transition-state theory on rev-vdW-DF2//r²SCAN+rVV10 (no better than guessing on published processes) predicts that the initial uptake of bis(ethylcyclopentadienyl)ruthenium after the inhibitor (dimethylamino)trimethylsilane (100 Pa; a full layer wherever it stays) on bare Cu(111) versus methylated amorphous SiO2 (a model of SiOCH), with 2.8 Si-CH3 and 1.4 OH per nm² (precursor gas at 10 Pa) (remark: this method missed its lab check on sticking probabilities; first steps on ideal surfaces, not a film's selectivity; one patch of a glass that a learned potential made; the limits are for a further step that takes 1 s or no time; the slab may have a lower form; this approach missed its lab check on selectivity; uptake on Cu(111) may be too high) has a lower limit of log10 of the uptake rate on Cu(111) over that on SiOCH (150 °C) of 22.0, a lower limit of log10 of the uptake rate on Cu(111) over that on SiOCH (250 °C) of 16.9, a lower limit of log10 of the uptake rate on Cu(111) over that on SiOCH (350 °C) of 13.7, a upper limit of log10 of the uptake rate on Cu(111) over that on SiOCH (150 °C) of 24.1, a upper limit of log10 of the uptake rate on Cu(111) over that on SiOCH (250 °C) of 18.6 and a upper limit of log10 of the uptake rate on Cu(111) over that on SiOCH (350 °C) of 15.2.